Simulation summary

At the optB88-vdW level, a Mo-for-Au substitution in β-Ti3Au [Pm-3n] (with 25% molybdenum) shows a density of states N(E) averaged over approximately EF ± 0.4 eV of 1.304 states/eV per atom.
According to LDA, the (11-20) face of intermetallic AgCu3Ni2Sn2 [R-3m] (film 6.4 angstroms in thickness) (remark: doubtful) has a density of states N(E) averaged over approximately EF ± 0.2 eV of 0.445 states/eV per atom.
At the GGA-PBEsol level, an Au-for-Pd substitution in cesium palladium hydride (Cs2PdH2) [Pnnm] (1 in every 6 substituted) (remark: doubtful: the moment doesn't fit the electron count, so bands are partly filled on this k-mesh) shows a calculated largest gap near EF of 1.492 eV and a calculated electronic gap between occupied and empty levels of 0.000 eV.
According to GGA-PBEsol, the (001) face of intermetallic PtNi2 [Cmcm] (film 9.2 angstroms in thickness) has an electron work function of 5.3 eV.